DFT results

AlZnON [#31] | DFT-HSE06 | calculated band gap: 3.6 eV
TiMnO4 [#13] | r²SCAN+U | net magnetic moment μ: 0.0 μB per atom
Ta2B2C [#166] | DFT-r2SCAN | mass density: 13.26 g/cc | E_compound − E_competing phases: 45 meV/atom | crystal binding energy relative to isolated atoms: 7.87 eV/atom | density of states at the Fermi level: 0.28 per eV per atom
Be2CdS3(0 1 0) surface [#36] | DFT-r2SCAN | surface energy: 0.5 J/m2
CuMn3(1 1 0) surface [#129] | DFT-r2SCAN | work function Φ: 4.5 eV
CsK(SH)(SeH) [P21] | r²SCAN+rVV10 | calculated minimum direct band gap: 3.50 eV
LiCdGaS3 [Cc], P on S's site | r²SCAN+rVV10, against HSE06's band edges | donor transition level below the conduction band minimum: 2.61 eV | acceptor level above the VBM: 1.32 eV | deepest defect transition level, from the nearer of the VBM and CBM: 1.32 eV | acceptor PL peak energy: 1.67 eV | classical barrier for nonradiative carrier capture: 1.34 eV
ScGa3Al2 [P-3m1], (0001) surface, sites: 1 | RPA, on RPBE's structures | E_ads(H) from the RPA: 0.16 eV | adsorption energy of CO in the random phase approximation: -0.63 eV | RPA adsorption energy of H relative to that of CO: 0.78 eV
In12Tl2Mg5Si5As4P20 [#121] | DFT-r2SCAN | mass density: 4.22 g/cc | E_compound − E_competing phases: 23 meV/atom | crystal binding energy relative to isolated atoms: 3.39 eV/atom
Al18Zn5O32 [#160] | DFT-HSE06 | calculated minimum direct band gap: 5.14 eV | mass density: 4.27 g/cc | E_compound − E_competing phases: 21 meV/atom
Cs2Te [Pnma] | r²SCAN+rVV10 | net magnetic moment μ: 0.0 μB per atom
ThNiS2 [#14] | r²SCANh | ΔEf: -1.7 eV/atom